Calculated properties

Crystal; System; Functional; Remark; Segregation energy at the most stable site, relative to the most stable site in bulk Mo (negative = bound) [eV]
Sn at the Σ11 (332)[1-10] symmetric tilt grain boundary in bcc Mo; 1.07 solute atoms per nm²; RPBE; the same calculation in r2SCAN missed its lab check; -0.76